DFT results

CsZn4P3 (P4/mmm), at 300 K by r²SCAN => lattice thermal conductivity along the a axis 2.6 W/m·K, b-direction phonon thermal conductivity kph 2.6 W/m·K, κL along c 1.1 W/m·K
orthorhombic BaCu2S2, electron carriers by HSE06 with spin–orbit coupling => thermopower at 900 K for a doping level of 1e+18 cm⁻³ -658 uV/K, thermopower at 900 K for a doping level of 1e+19 cm⁻³ -460 uV/K, thermopower at 900 K for a doping level of 1e+20 cm⁻³ -264 uV/K, thermopower at 900 K for a doping level of 1e+21 cm⁻³ -86 uV/K
Ba2YS3 (C2/m) by r2SCAN+rVV10 => Ba root mean square displacement (1D RMSD) at 0 K 0.038 Å, Y root mean square displacement (1D RMSD) at 0 K 0.041 Å, S root mean square displacement (1D RMSD) at 0 K 0.052 Å
Ag3PSe4 (Pmn21, orthorhombic) by r²SCAN => C11 62.2 GPa, C12 37.9 GPa, C13 22.7 GPa, C22 72.8 GPa, C23 34.9 GPa, C33 59.8 GPa
RbYbBr3 (Pnma) by HSE06 => electronic part of the relative permittivity (εel) 3.00, refractive index 1.73, birefringence Δn 0.009, sub-bandgap reflectance 0.072, electronic polarizability αe 16.2 Å³ per formula unit
InAlRuO6 (P-31c), at 600 K by r²SCAN (remark: metallic, and in good metals electrons carry most of the heat; the lattice part leaves out scattering by electrons, so may be too high) => lattice thermal conductivity along the a axis 4.7 W/m·K, b-direction phonon thermal conductivity kph 4.7 W/m·K, κL along c 4.0 W/m·K
Sr2CuO3 (Immm, orthorhombic), Sr 3d5/2 by HSE06 => binding energy relative to the valence band maximum 129.81 eV
SrAl2Sb2 (R-3m) by r2SCAN+rVV10 => Sr-projected ⟨ωph⟩ 104 cm^-1, Al-projected ⟨ωph⟩ 252 cm^-1, Sb-projected ⟨ωph⟩ 110 cm^-1
Na2CdSnS4 (I-4, tetragonal) by r2SCAN+rVV10 => spontaneous polarization 0.0 μC/cm²
filled skutterudite ThFe4P12 by r²SCAN => gravimetric heat capacity at constant volume (298 K) 0.420 kJ/(kg K)
YAg3P2S8 (C2/c, monoclinic), p-type carriers by HSE06 with spin–orbit coupling => thermopower at 600 K for a doping level of 1e+18 cm⁻³ 736 uV/K, thermopower at 600 K for a doping level of 1e+19 cm⁻³ 537 uV/K, thermopower at 600 K for a doping level of 1e+20 cm⁻³ 339 uV/K, thermopower at 600 K for a doping level of 1e+21 cm⁻³ 144 uV/K
K3Nb(O2)4 (I-42m, tetragonal), p-type carriers by HSE06 with spin–orbit coupling (remark: The holes are so heavy that they may hop rather than move in bands, which the calculation assumes) => thermopower at 900 K for a doping level of 1e+18 cm⁻³ 828 uV/K, thermopower at 900 K for a doping level of 1e+19 cm⁻³ 629 uV/K, thermopower at 900 K for a doping level of 1e+20 cm⁻³ 431 uV/K, thermopower at 900 K for a doping level of 1e+21 cm⁻³ 232 uV/K